DFT results

## cubic KOsO3
r2SCAN results
D_calc: 7.81 g/cm3
decomposition energy ΔE_d (compound minus competing phases): 43 meV atom⁻¹
cohesive energy: 4.93 eV/atom

## Cd2Hf3O8 [C2/m]
r2SCANh results
magnetization M: 0.0 μB per atom

## EuScO3 [R3c]
r2SCAN results
largest atomic magnetic moment: 5.96 Bohr magnetons
magnetic polarization J: 1.07 T
lowest energy among non-FM spin configurations, referenced to FM: 5 meV per magnetic atom

## CoPd3 [Pm-3m]
r2SCAN results
D_calc: 11.03 g/cm3
cohesive energy: 4.25 eV/atom
total density of states (TDOS) at E_F: 0.844 per eV per atom